Calculated properties

With HSE06, we obtain for tetragonal intermetallic NbRu<sub>2</sub>Pt (P4/mmm, tetragonal) (shear strain of +1.12% between the [100] and [001] directions) a density of states within about 0.2 eV of the Fermi level of 0.465 states/eV per atom, a mean Fermi velocity of 6.520 10⁵ m/s, an energy relative to the unstrained cell of 1.330 meV/atom and a shear stress of 2.667 GPa. With PBEsol, we obtain for Cu6In2N (Fm-3m) (remark: doubtful) a density of states within about 0.2 eV of the Fermi level of 0.478 states/eV per atom. With HSE06, we obtain for rhombohedral scandium sulfide (Sc<sub>3</sub>S<sub>2</sub>) (R-3m, rhombohedral) a density of states within about 0.2 eV of the Fermi level of 0.567 states/eV per atom. With HSE06, we obtain for trigonal intermetallic Ti<sub>2</sub>PtAl<sub>3</sub> (P3m1, trigonal) a density of states within about 0.2 eV of the Fermi level of 0.326 states/eV per atom. Calculations on SrSn2 (P-3m1) with SG4 yield a density of states within about 0.2 eV of the Fermi level of 0.146 states/eV per atom, a Drude plasma energy (mean over directions) of 2.050 eV, a Drude plasma energy (in the basal plane) of 2.284 eV, a Drude plasma energy (along c) of 1.473 eV, a resistivity times mean free path, ρλ (mean over directions) of 66.13 10⁻¹⁶ Ω m² and a resistivity times mean free path, ρλ (in the basal plane) of 54.90 10⁻¹⁶ Ω m². Calculations on Heusler TiFe<sub>2</sub>Sn (Fm-3m, cubic) (shear strain of +1.8% between the [001] and [110] directions) with LDA yield a density of states within about 0.2 eV of the Fermi level of 0.234 states/eV per atom, a mean Fermi velocity of 1.575 10⁵ m/s, an energy relative to the unstrained cell of 1.573 meV/atom and a shear stress of 2.169 GPa. Calculations on cubic intermetallic ScIn<sub>3</sub> (Fm-3m, cubic) with LDA yield a density of states within about 0.2 eV of the Fermi level of 0.777 states/eV per atom and a mean Fermi velocity of 6.050 10⁵ m/s. With PBEsol, we obtain for Ca2Au3Ga (Cm) a density of states within about 0.2 eV of the Fermi level of 0.532 states/eV per atom, a shear modulus (Hill average) of 20.56 GPa, a Young's modulus (Hill average) of 56.53 GPa, a Drude plasma energy (mean over directions) of 4.346 eV, a resistivity times mean free path, ρλ (mean over directions) of 14.98 10⁻¹⁶ Ω m² and a Poisson's ratio (Hill average) of 0.375.